Relaxed structures from a DFT study of O on C's site at the single Shockley stacking fault (3,1) on (0001) in SiC (P63mc); 4H polytype

They can include metastable forms, forms that only their symmetry keeps from distorting, and reference structures, such as a clean host or a free molecule. Many lattices were held, and may come from another functional. Learned potentials proposed many of the starting structures, and made any amorphous part.

A periodic cell with the fault and a point defect at one site (143 C, 1 O and 144 Si atoms), relaxed in r2SCAN:
288
Lattice="9.2277 -5.3276 0 0 10.6552 0 -1.538 -0.8879 30.2142" pbc="T T T"
Si 4.614 -2.664 0
Si 7.69 -2.664 0
Si 0.001 0 0
Si 3.076 0 0
Si 6.152 0 -0.001
Si 1.538 2.664 0
Si 4.614 2.664 0
Si 7.69 2.664 0
Si 0 5.327 0
Si 3.076 5.327 0
Si 6.152 5.327 0
Si 1.539 7.991 0
C 4.614 -2.664 1.891
C 7.691 -2.664 1.89
C 0.001 0 1.89
C 3.077 0 1.891
C 6.152 0 1.89
C 1.539 2.664 1.891
C 4.614 2.664 1.891
C 7.691 2.664 1.89
C 0.001 5.327 1.891
C 3.077 5.327 1.89
C 6.153 5.328 1.89
C 1.539 7.991 1.89
Si 7.69 -4.44 2.514
Si 3.076 -1.776 2.515
Si 6.152 -1.776 2.514
Si 1.539 0.888 2.515
Si 4.614 0.888 2.515
Si 7.69 0.888 2.515
Si 0 3.552 2.515
Si 3.077 3.552 2.515
Si 6.153 3.552 2.515
Si 1.539 6.215 2.514
Si 4.614 6.215 2.514
Si 0.001 8.879 2.514
C 7.69 -4.44 4.399
C 3.076 -1.776 4.399
C 6.152 -1.776 4.399
C 1.539 0.888 4.4
C 4.614 0.888 4.399
C 7.69 0.888 4.399
C 0 3.552 4.399
C 3.076 3.552 4.399
C 6.153 3.552 4.399
C 1.539 6.215 4.399
C 4.614 6.215 4.399
C 0.001 8.879 4.399
Si 6.152 -3.552 5.03
Si 1.538 -0.888 5.031
Si 4.614 -0.888 5.03
Si 7.69 -0.888 5.03
Si 0 1.776 5.031
Si 3.076 1.776 5.031
Si 6.152 1.776 5.031
Si 1.538 4.44 5.031
Si 4.614 4.44 5.031
Si 7.691 4.44 5.03
Si 0.001 7.103 5.03
Si 3.076 7.103 5.03
C 6.152 -3.552 6.92
C 1.539 -0.889 6.922
C 4.614 -0.888 6.921
C 7.689 -0.888 6.921
C 0 1.776 6.922
C 3.076 1.776 6.922
C 6.153 1.776 6.922
C 1.538 4.44 6.922
C 4.615 4.44 6.922
C 7.691 4.44 6.921
C 0.001 7.103 6.92
C 3.076 7.102 6.921
Si 7.69 -4.439 7.545
Si 3.077 -1.778 7.545
Si 6.152 -1.777 7.545
Si 1.538 0.888 7.546
Si 4.615 0.887 7.546
Si 7.691 0.888 7.545
Si -0.001 3.552 7.545
Si 3.076 3.552 7.546
Si 6.154 3.552 7.544
Si 1.538 6.216 7.545
Si 4.615 6.216 7.545
Si 0.001 8.878 7.545
C 7.689 -4.439 9.431
C 3.077 -1.779 9.429
C 6.153 -1.778 9.431
C 1.538 0.887 9.431
C 4.616 0.887 9.431
C 7.692 0.889 9.43
C -0.001 3.553 9.429
C 3.077 3.553 9.431
C 6.155 3.553 9.429
C 1.537 6.216 9.431
C 4.616 6.216 9.43
C 0.001 8.877 9.431
Si 4.614 -2.664 10.064
Si 7.691 -2.664 10.064
Si -0.003 -0.003 10.06
Si 3.077 -0.004 10.058
Si 6.157 -0.003 10.06
Si 1.535 2.665 10.058
Si 4.618 2.665 10.058
Si 7.69 2.664 10.064
Si 0.001 5.327 10.064
Si 3.077 5.332 10.06
Si 6.153 5.327 10.064
Si 1.539 7.991 10.064
C -0.006 -0.004 11.946
C 3.077 -0.01 11.947
C 6.159 -0.004 11.947
C 1.531 2.668 11.947
C 4.623 2.668 11.946
C 3.076 5.335 11.947
C 4.615 -2.664 11.96
C 7.691 -2.665 11.959
C 7.69 2.663 11.959
C 0.001 5.327 11.96
C 6.152 5.327 11.959
C 1.538 7.992 11.959
Si 7.691 -4.44 12.58
Si 3.076 -1.776 12.581
Si 6.152 -1.776 12.58
Si 1.543 0.89 12.562
Si 4.61 0.89 12.562
Si 7.69 0.887 12.58
Si 3.077 3.546 12.562
Si 0 3.551 12.581
Si 6.153 3.552 12.58
Si 1.539 6.215 12.58
Si 4.614 6.215 12.58
Si 0.001 8.88 12.58
C 1.503 0.867 14.446
C 4.648 0.868 14.446
C 3.076 3.59 14.446
C 7.688 -4.441 14.474
C 3.076 -1.771 14.477
C 6.153 -1.778 14.474
C 7.692 0.887 14.475
C 0.005 3.549 14.477
C 6.147 3.548 14.477
C 1.537 6.217 14.474
C 4.615 6.217 14.475
C -0.001 8.878 14.474
Si 3.075 1.775 14.727
Si 6.152 -3.552 15.091
Si 1.532 -0.885 15.095
Si 4.621 -0.885 15.095
Si 7.687 -0.887 15.096
Si 0 1.768 15.095
Si 6.152 1.768 15.095
Si 1.545 4.444 15.095
Si 4.608 4.443 15.095
Si 7.692 4.441 15.096
Si 0.001 7.103 15.091
Si 3.076 7.099 15.096
C 6.152 -3.552 16.989
C 1.549 -0.864 16.991
C 4.604 -0.865 16.991
C 7.691 -0.889 16.989
C 0.027 1.772 16.991
C 6.125 1.773 16.991
C 1.554 4.418 16.991
C 4.599 4.416 16.991
C 7.69 4.439 16.989
C 0 7.103 16.989
C 3.076 7.103 16.989
O 3.079 1.777 17.284
Si 4.607 -2.658 17.621
Si 7.7 -2.662 17.621
Si -0.002 -0.002 17.615
Si 6.155 -0.002 17.614
Si 7.681 2.665 17.621
Si 0.003 5.318 17.621
Si 3.077 5.33 17.614
Si 6.149 5.318 17.621
Si 1.545 7.998 17.62
Si 3.078 -0.062 17.674
Si 1.486 2.695 17.674
Si 4.666 2.693 17.675
C 4.615 -2.662 19.516
C 7.692 -2.666 19.515
C 0 -0.001 19.515
C 3.076 -0.001 19.536
C 6.152 0 19.515
C 1.538 2.664 19.536
C 4.614 2.663 19.537
C 7.689 2.662 19.515
C 0.002 5.327 19.515
C 3.077 5.327 19.514
C 6.15 5.327 19.515
C 1.538 7.993 19.515
Si 6.152 -3.552 20.144
Si 7.692 -0.889 20.145
Si 7.689 4.438 20.145
Si 0.001 7.103 20.144
Si 3.076 7.105 20.145
Si 1.532 -0.892 20.155
Si 4.621 -0.892 20.155
Si -0.006 1.772 20.155
Si 3.076 1.775 20.17
Si 6.159 1.772 20.156
Si 1.538 4.447 20.155
Si 4.615 4.447 20.156
C 6.153 -3.552 22.038
C 1.537 -0.888 22.044
C 4.616 -0.888 22.044
C 7.691 -0.889 22.039
C 0 1.775 22.044
C 6.153 1.774 22.044
C 1.539 4.441 22.044
C 4.614 4.441 22.044
C 7.69 4.439 22.039
C 0.001 7.103 22.038
C 3.077 7.104 22.039
C 3.077 1.776 22.053
Si 4.615 -2.665 22.666
Si 7.689 -2.664 22.666
Si -0.001 -0.001 22.668
Si 3.077 -0.002 22.671
Si 6.154 -0.001 22.668
Si 1.537 2.665 22.671
Si 4.616 2.665 22.671
Si 7.692 2.664 22.666
Si 0 5.328 22.666
Si 3.077 5.329 22.668
Si 6.153 5.328 22.666
Si 1.538 7.99 22.666
C 4.615 -2.665 24.551
C 7.69 -2.664 24.551
C 0 0 24.552
C 3.077 -0.001 24.554
C 6.153 0 24.552
C 1.538 2.664 24.553
C 4.615 2.664 24.554
C 7.691 2.664 24.551
C 0 5.328 24.551
C 3.077 5.328 24.552
C 6.153 5.328 24.551
C 1.539 7.991 24.551
Si 7.69 -4.44 25.183
Si 3.077 -1.777 25.183
Si 6.152 -1.776 25.183
Si 1.538 0.887 25.184
Si 4.615 0.887 25.184
Si 7.691 0.888 25.183
Si 0 3.552 25.183
Si 3.076 3.552 25.184
Si 6.154 3.552 25.184
Si 1.538 6.215 25.183
Si 4.615 6.215 25.183
Si 0.001 8.879 25.183
C 7.69 -4.44 27.074
C 3.076 -1.776 27.074
C 6.152 -1.776 27.074
C 1.538 0.888 27.074
C 4.614 0.888 27.074
C 7.69 0.888 27.074
C 0 3.552 27.074
C 3.076 3.552 27.074
C 6.153 3.552 27.074
C 1.538 6.215 27.074
C 4.615 6.215 27.074
C 0.001 8.879 27.074
Si 4.614 -2.664 27.698
Si 7.69 -2.664 27.698
Si 0 0 27.698
Si 3.076 0 27.698
Si 6.152 0 27.698
Si 1.538 2.664 27.698
Si 4.615 2.664 27.698
Si 7.69 2.664 27.698
Si 0 5.327 27.698
Si 3.077 5.327 27.698
Si 6.153 5.327 27.698
Si 1.539 7.991 27.698
C 4.614 -2.664 29.583
C 7.69 -2.664 29.583
C 0.001 0 29.583
C 3.076 0 29.583
C 6.152 0 29.583
C 1.538 2.664 29.583
C 4.614 2.664 29.583
C 7.69 2.664 29.583
C 0 5.327 29.583
C 3.077 5.327 29.583
C 6.152 5.327 29.583
C 1.539 7.991 29.583

A periodic cell with the fault and a point defect at one site (143 C, 1 O and 144 Si atoms), relaxed in r2SCAN:
288
Lattice="9.2277 -5.3276 0 0 10.6552 0 -1.538 -0.8879 30.2142" pbc="T T T"
Si 9.223 -5.325 0.002
Si 4.609 -2.662 0.002
Si 7.685 -2.662 0.002
Si 3.071 0.002 0.002
Si 6.147 0.002 0.002
Si 9.223 0.002 0.002
Si 1.533 2.666 0.002
Si 4.609 2.666 0.002
Si 7.685 2.666 0.002
Si 3.071 5.33 0.002
Si 6.147 5.33 0.002
Si 1.533 7.994 0.002
C 4.612 -2.663 1.896
C 7.688 -2.662 1.895
C -0.002 0.001 1.895
C 3.074 0.001 1.895
C 6.15 0.001 1.896
C 1.536 2.665 1.895
C 4.612 2.665 1.895
C 7.688 2.665 1.895
C -0.002 5.329 1.895
C 3.074 5.329 1.895
C 6.15 5.329 1.895
C 1.536 7.993 1.895
Si 7.688 -4.439 2.519
Si 3.074 -1.775 2.519
Si 6.15 -1.775 2.52
Si 1.537 0.889 2.52
Si 4.612 0.889 2.519
Si 7.688 0.889 2.519
Si -0.001 3.553 2.519
Si 3.074 3.553 2.519
Si 6.15 3.553 2.52
Si 1.537 6.217 2.519
Si 4.612 6.217 2.519
Si -0.001 8.881 2.519
C 7.691 -4.44 4.406
C 3.077 -1.776 4.407
C 6.153 -1.776 4.407
C 1.54 0.888 4.407
C 4.615 0.888 4.407
C 7.691 0.888 4.407
C 0.002 3.552 4.406
C 3.077 3.552 4.406
C 6.153 3.552 4.407
C 1.54 6.216 4.407
C 4.615 6.215 4.407
C 0.001 8.88 4.406
Si 6.154 -3.552 5.038
Si 1.54 -0.888 5.038
Si 4.616 -0.888 5.038
Si 7.692 -0.888 5.037
Si 0.002 1.776 5.038
Si 3.078 1.776 5.038
Si 6.154 1.776 5.038
Si 1.54 4.44 5.038
Si 4.615 4.439 5.038
Si 7.692 4.44 5.038
Si 0.002 7.104 5.038
Si 3.078 7.103 5.038
C 6.156 -3.554 6.931
C 1.542 -0.889 6.931
C 4.618 -0.889 6.931
C 7.695 -0.889 6.931
C 0.004 1.774 6.931
C 3.08 1.774 6.931
C 6.156 1.774 6.931
C 1.543 4.438 6.931
C 4.618 4.438 6.931
C 7.694 4.438 6.931
C 0.005 7.103 6.931
C 3.08 7.102 6.931
Si 7.695 -4.442 7.556
Si 3.081 -1.777 7.555
Si 6.157 -1.778 7.554
Si 1.543 0.887 7.555
Si 4.619 0.886 7.555
Si 7.695 0.887 7.554
Si 0.005 3.55 7.554
Si 3.081 3.55 7.555
Si 6.157 3.55 7.555
Si 1.543 6.214 7.556
Si 4.618 6.214 7.556
Si 0.005 8.878 7.556
C 7.698 -4.443 9.443
C 3.083 -1.779 9.441
C 6.159 -1.78 9.44
C 1.546 0.886 9.443
C 4.622 0.885 9.443
C 7.699 0.886 9.44
C 0.008 3.548 9.441
C 3.083 3.548 9.443
C 6.159 3.549 9.441
C 1.546 6.212 9.443
C 4.62 6.212 9.444
C 0.008 8.878 9.444
Si 4.621 -2.667 10.073
Si 7.699 -2.667 10.073
Si 0.009 -0.002 10.077
Si 3.083 -0.004 10.073
Si 6.163 -0.005 10.069
Si 1.545 2.661 10.075
Si 4.622 2.662 10.073
Si 7.697 2.662 10.073
Si 0.008 5.324 10.073
Si 3.083 5.323 10.077
Si 6.159 5.325 10.074
Si 1.546 7.988 10.074
C 4.622 -2.669 11.966
C 7.702 -2.669 11.965
C 0.014 -0.001 11.974
C 3.087 -0.006 11.967
C 6.168 -0.008 11.959
C 1.546 2.66 11.97
C 4.626 2.659 11.967
C 7.7 2.661 11.966
C 0.011 5.322 11.965
C 3.085 5.318 11.974
C 6.161 5.323 11.967
C 1.548 7.987 11.967
Si 7.698 -4.442 12.592
Si 3.085 -1.782 12.591
Si 6.164 -1.784 12.587
Si 1.557 0.889 12.597
Si 4.632 0.879 12.576
Si 7.704 0.884 12.587
Si 0.009 3.548 12.594
Si 3.085 3.537 12.597
Si 6.163 3.548 12.591
Si 1.545 6.211 12.592
Si 4.623 6.21 12.592
Si 0.01 8.876 12.592
C 7.698 -4.443 14.477
C 3.085 -1.78 14.48
C 6.165 -1.788 14.473
C 1.56 0.889 14.503
C 4.646 0.87 14.459
C 7.707 0.883 14.473
C 0.011 3.546 14.483
C 3.086 3.532 14.504
C 6.16 3.547 14.48
C 1.545 6.211 14.477
C 4.619 6.209 14.48
C 0.009 8.879 14.479
Si 3.119 1.75 15.017
Si 6.158 -3.559 15.103
Si 1.542 -0.892 15.102
Si 4.636 -0.902 15.095
Si 7.695 -0.891 15.103
Si 0.004 1.77 15.113
Si 6.175 1.765 15.096
Si 1.546 4.441 15.113
Si 4.62 4.438 15.103
Si 7.7 4.441 15.105
Si 0.01 7.103 15.103
Si 3.08 7.094 15.105
O 3.405 1.582 16.852
C 6.13 -3.561 16.993
C 1.551 -0.859 16.988
C 4.629 -0.907 16.984
C 7.686 -0.886 16.988
C -0.053 1.773 16.987
C 6.174 1.772 16.985
C 4.595 4.412 16.988
C 7.685 4.445 16.992
C 1.512 4.491 16.986
C -0.004 7.127 16.992
C 3.069 7.105 16.992
Si 4.605 -2.676 17.62
Si 7.671 -2.659 17.626
Si 3.108 -0.07 17.619
Si -0.007 0.014 17.613
Si 6.16 -0.005 17.609
Si 4.685 2.67 17.619
Si 7.695 2.677 17.62
Si -0.015 5.342 17.626
Si 3.061 5.327 17.612
Si 6.143 5.32 17.622
Si 1.54 8.002 17.622
Si 1.311 2.798 17.708
C 4.598 -2.657 19.514
C 7.668 -2.66 19.519
C -0.014 0.012 19.511
C 3.067 0.024 19.487
C 6.143 0.004 19.507
C 4.587 2.658 19.487
C 7.674 2.672 19.514
C -0.016 5.344 19.519
C 3.058 5.332 19.51
C 6.135 5.331 19.514
C 1.525 8.003 19.514
C 1.499 2.686 19.557
Si 6.133 -3.546 20.147
Si 1.522 -0.876 20.135
Si 4.607 -0.88 20.138
Si 7.68 -0.883 20.145
Si 3.049 1.79 20.138
Si 6.141 1.776 20.138
Si 4.594 4.446 20.135
Si 7.676 4.447 20.142
Si -0.015 7.116 20.147
Si 3.062 7.11 20.142
Si -0.032 1.784 20.163
Si 1.514 4.462 20.163
C 6.136 -3.547 22.04
C 1.528 -0.878 22.031
C 4.6 -0.881 22.032
C 7.677 -0.882 22.04
C 3.063 1.782 22.033
C 6.137 1.782 22.032
C 4.599 4.441 22.03
C 7.677 4.446 22.036
C 1.525 4.453 22.05
C -0.013 7.113 22.04
C 3.063 7.109 22.036
C -0.019 1.779 22.05
Si 4.6 -2.658 22.661
Si 7.673 -2.658 22.667
Si -0.013 0.004 22.665
Si 3.064 0.007 22.661
Si 6.139 0.006 22.66
Si 1.523 2.671 22.663
Si 4.6 2.668 22.66
Si 7.676 2.671 22.661
Si -0.014 5.337 22.667
Si 3.065 5.335 22.665
Si 6.138 5.332 22.66
Si 1.526 7.999 22.66
C 4.602 -2.658 24.549
C 3.065 0.005 24.548
C 6.14 0.005 24.548
C 4.603 2.668 24.548
C 7.678 2.668 24.549
C 6.14 5.331 24.548
C 1.527 7.997 24.548
C 7.678 -2.659 24.553
C -0.01 0.002 24.551
C 1.527 2.668 24.55
C -0.012 5.333 24.553
C 3.067 5.333 24.551
Si 7.679 -4.436 25.18
Si 3.065 -1.771 25.18
Si 6.14 -1.771 25.181
Si 1.528 0.892 25.181
Si 4.603 0.892 25.18
Si 7.678 0.893 25.181
Si -0.011 3.556 25.182
Si 3.066 3.556 25.181
Si 6.141 3.556 25.18
Si 1.528 6.221 25.18
Si 4.604 6.221 25.181
Si -0.011 8.882 25.181
C 7.681 -4.437 27.074
C 3.068 -1.772 27.074
C 6.143 -1.772 27.074
C 1.53 0.891 27.074
C 4.605 0.892 27.073
C 7.681 0.892 27.074
C -0.008 3.555 27.075
C 3.068 3.555 27.074
C 6.143 3.555 27.074
C 1.53 6.219 27.074
C 4.606 6.22 27.074
C -0.008 8.882 27.074
Si 4.606 -2.66 27.698
Si 7.682 -2.661 27.698
Si -0.008 0.003 27.698
Si 3.068 0.004 27.698
Si 6.144 0.004 27.698
Si 1.53 2.667 27.698
Si 4.606 2.667 27.698
Si 7.682 2.667 27.698
Si -0.008 5.331 27.698
Si 3.069 5.331 27.698
Si 6.144 5.331 27.698
Si 1.53 7.995 27.698
C 4.609 -2.661 29.585
C 7.684 -2.662 29.585
C -0.005 0.002 29.585
C 3.071 0.002 29.585
C 6.146 0.003 29.585
C 1.533 2.666 29.585
C 4.609 2.666 29.585
C 7.685 2.666 29.585
C -0.005 5.33 29.585
C 3.071 5.33 29.585
C 6.147 5.33 29.585
C 1.533 7.994 29.585

A periodic cell with the fault and a point defect at one site (143 C, 1 O and 144 Si atoms), relaxed in r2SCAN:
288
Lattice="9.2277 -5.3276 0 0 10.6552 0 -1.538 -0.8879 30.2142" pbc="T T T"
Si 4.615 -2.66 0.002
Si 7.691 -2.661 0.002
Si 0.001 0.003 0.002
Si 3.077 0.003 0.002
Si 6.153 0.003 0.002
Si 1.539 2.667 0.001
Si 4.615 2.667 0.002
Si 7.691 2.667 0.001
Si 0.001 5.331 0.001
Si 3.077 5.331 0.001
Si 6.153 5.331 0.001
Si 1.539 7.995 0.002
C 4.615 -2.665 1.895
C 7.691 -2.665 1.895
C 0.001 -0.001 1.895
C 3.077 -0.001 1.895
C 6.153 -0.001 1.895
C 1.539 2.663 1.894
C 4.615 2.663 1.895
C 7.691 2.663 1.894
C 0.001 5.326 1.894
C 3.077 5.326 1.894
C 6.153 5.326 1.894
C 1.539 7.99 1.895
Si 7.691 -4.442 2.517
Si 3.077 -1.778 2.517
Si 6.153 -1.778 2.518
Si 1.539 0.886 2.517
Si 4.615 0.886 2.517
Si 7.691 0.886 2.517
Si 3.077 3.55 2.517
Si 6.153 3.55 2.517
Si 0.001 3.55 2.517
Si 1.539 6.213 2.517
Si 4.615 6.213 2.516
Si 0.001 8.877 2.517
C 7.69 -4.446 4.404
C 3.077 -1.783 4.404
C 6.152 -1.783 4.405
C 1.538 0.882 4.404
C 4.615 0.881 4.404
C 7.69 0.882 4.404
C 0.001 3.546 4.404
C 3.076 3.546 4.404
C 6.152 3.545 4.404
C 1.539 6.209 4.404
C 4.614 6.208 4.403
C 0.001 8.873 4.404
Si 6.151 -3.56 5.033
Si 1.539 -0.895 5.033
Si 4.614 -0.895 5.034
Si 7.69 -0.895 5.033
Si 0 1.769 5.033
Si 3.076 1.769 5.034
Si 6.153 1.769 5.034
Si 1.538 4.433 5.034
Si 4.614 4.432 5.034
Si 7.69 4.432 5.034
Si 0.001 7.096 5.033
Si 3.077 7.095 5.034
C 6.15 -3.565 6.926
C 1.538 -0.9 6.926
C 4.614 -0.899 6.927
C 7.69 -0.9 6.926
C -0.001 1.765 6.926
C 3.076 1.765 6.927
C 6.153 1.765 6.926
C 1.538 4.428 6.928
C 4.614 4.428 6.928
C 7.689 4.428 6.926
C 0.002 7.091 6.926
C 3.076 7.091 6.927
Si 7.688 -4.452 7.548
Si 3.076 -1.789 7.548
Si 6.152 -1.79 7.548
Si 1.537 0.877 7.548
Si 4.615 0.877 7.548
Si 7.692 0.876 7.548
Si 0 8.865 7.548
Si 0 3.54 7.55
Si 3.076 3.54 7.551
Si 6.152 3.54 7.55
Si 1.539 6.202 7.553
Si 4.613 6.202 7.553
C 7.687 -4.455 9.434
C 3.075 -1.794 9.433
C 6.153 -1.795 9.433
C 1.535 0.873 9.434
C 4.616 0.873 9.434
C 7.692 0.873 9.434
C 0 3.538 9.438
C 3.076 3.536 9.438
C 6.151 3.538 9.438
C 1.539 6.198 9.443
C 4.612 6.198 9.443
C -0.001 8.86 9.433
Si 4.614 -2.681 10.067
Si 7.692 -2.681 10.067
Si -0.006 -0.02 10.057
Si 3.076 -0.019 10.056
Si 6.157 -0.02 10.057
Si 1.538 2.65 10.066
Si 4.613 2.65 10.066
Si 7.687 2.647 10.067
Si 0 5.313 10.072
Si 3.075 5.308 10.078
Si 6.152 5.313 10.072
Si 1.537 7.974 10.067
C -0.012 -0.027 11.943
C 3.076 -0.021 11.944
C 6.163 -0.027 11.942
C 4.614 -2.684 11.961
C 7.696 -2.684 11.96
C 1.536 2.645 11.961
C 4.615 2.645 11.961
C 7.684 2.644 11.96
C -0.001 5.313 11.968
C 3.076 5.3 11.982
C 6.153 5.313 11.968
C 1.537 7.972 11.961
Si 1.521 0.857 12.546
Si 4.63 0.857 12.546
Si 7.694 -4.456 12.59
Si 3.076 -1.794 12.578
Si 6.158 -1.799 12.579
Si 7.684 0.871 12.59
Si 0.001 3.537 12.591
Si 3.076 3.518 12.603
Si 6.151 3.537 12.591
Si 1.536 6.198 12.595
Si 4.615 6.198 12.595
Si -0.006 8.857 12.579
C 1.511 0.844 14.414
C 4.642 0.843 14.413
C 7.707 -4.451 14.484
C 3.076 -1.792 14.467
C 6.164 -1.802 14.465
C 7.673 0.877 14.484
C 0.005 3.543 14.48
C 3.076 3.482 14.532
C 6.147 3.543 14.48
C 1.538 6.199 14.482
C 4.613 6.199 14.482
C -0.012 8.854 14.465
Si 3.077 1.643 14.959
Si 6.166 -3.57 15.106
Si 1.523 -0.921 15.08
Si 4.63 -0.922 15.08
Si 7.689 -0.898 15.106
Si 0.028 1.771 15.11
Si 6.124 1.771 15.11
Si 1.536 4.426 15.122
Si 4.616 4.426 15.122
Si 7.69 4.43 15.106
Si -0.015 7.085 15.106
Si 3.076 7.092 15.105
O 3.08 1.212 16.579
C 6.2 -3.546 16.993
C 1.507 -0.939 16.974
C 4.645 -0.941 16.974
C 7.684 -0.871 16.993
C 0.12 1.808 17.007
C 6.032 1.808 17.007
C 1.525 4.512 16.997
C 4.625 4.51 16.997
C 7.696 4.456 16.993
C -0.049 7.11 16.993
C 3.076 7.125 16.993
Si 3.076 -0.159 17.547
Si 4.646 -2.684 17.621
Si 7.746 -2.646 17.624
Si 0.021 0.019 17.623
Si 6.13 0.018 17.622
Si 7.632 2.682 17.624
Si 6.171 5.349 17.627
Si -0.02 5.35 17.627
Si 3.076 5.368 17.623
Si 1.507 7.972 17.621
Si 1.689 2.799 17.721
Si 4.46 2.797 17.72
C 3.077 0.044 19.441
C 4.617 -2.646 19.513
C 7.697 -2.642 19.518
C 0.001 0.024 19.516
C 6.152 0.024 19.516
C 7.683 2.686 19.518
C 3.077 5.349 19.522
C -0.003 5.353 19.522
C 6.156 5.353 19.522
C 1.536 8.01 19.513
C 1.527 2.703 19.585
C 4.626 2.703 19.584
Si 6.159 -3.528 20.147
Si 1.539 -0.861 20.126
Si 4.615 -0.862 20.126
Si 7.691 -0.867 20.148
Si 7.69 4.461 20.148
Si -0.006 7.127 20.147
Si 3.076 7.124 20.146
Si -0.004 1.799 20.161
Si 3.076 1.809 20.154
Si 6.156 1.799 20.16
Si 1.534 4.477 20.172
Si 4.619 4.476 20.172
C 6.154 -3.531 22.041
C 1.544 -0.867 22.026
C 4.609 -0.867 22.026
C 7.691 -0.87 22.043
C 3.077 1.785 22.047
C 7.691 4.457 22.043
C 0 7.124 22.041
C 3.077 7.123 22.04
C -0.004 1.791 22.051
C 6.157 1.791 22.051
C 1.539 4.466 22.059
C 4.615 4.466 22.058
Si 4.614 -2.644 22.66
Si 7.69 -2.646 22.669
Si 0.002 0.016 22.664
Si 3.077 0.016 22.666
Si 6.151 0.016 22.664
Si 1.538 2.68 22.668
Si 4.616 2.68 22.667
Si 7.691 2.682 22.669
Si -0.001 5.349 22.671
Si 6.155 5.349 22.671
Si 3.077 5.351 22.676
Si 1.54 8.012 22.659
C 4.615 -2.648 24.549
C 1.539 8.007 24.549
C 7.691 -2.649 24.555
C 0.004 0.012 24.552
C 3.077 0.011 24.552
C 6.151 0.012 24.552
C 1.54 2.678 24.555
C 4.615 2.678 24.554
C 7.691 2.678 24.555
C -0.001 5.343 24.556
C 3.077 5.345 24.56
C 6.155 5.343 24.556
Si 7.694 -4.427 25.184
Si 3.077 -1.764 25.182
Si 6.153 -1.763 25.184
Si 1.54 0.9 25.183
Si 4.614 0.9 25.182
Si 7.689 0.901 25.184
Si 0.001 3.566 25.184
Si 3.077 3.566 25.184
Si 6.153 3.565 25.184
Si 1.538 6.231 25.184
Si 4.617 6.231 25.184
Si 0.002 8.892 25.184
C 7.693 -4.431 27.077
C 3.077 -1.767 27.076
C 6.153 -1.767 27.077
C 1.54 0.897 27.076
C 4.615 0.897 27.076
C 7.689 0.897 27.077
C 0.001 3.561 27.077
C 3.077 3.562 27.077
C 6.153 3.561 27.077
C 1.539 6.226 27.077
C 4.616 6.226 27.077
C 0.002 8.888 27.077
Si 4.615 -2.655 27.7
Si 7.691 -2.655 27.699
Si 0.002 0.008 27.699
Si 3.077 0.008 27.699
Si 6.152 0.008 27.699
Si 1.539 2.672 27.699
Si 4.615 2.672 27.699
Si 7.691 2.672 27.699
Si 0.001 5.337 27.699
Si 3.077 5.337 27.699
Si 6.154 5.337 27.699
Si 1.539 8 27.7
C 4.615 -2.66 29.587
C 7.691 -2.66 29.586
C 0.001 0.004 29.586
C 3.077 0.004 29.586
C 6.153 0.004 29.586
C 1.539 2.668 29.586
C 4.615 2.668 29.586
C 7.691 2.668 29.586
C 0.001 5.332 29.586
C 3.077 5.332 29.586
C 6.153 5.332 29.586
C 1.539 7.995 29.586
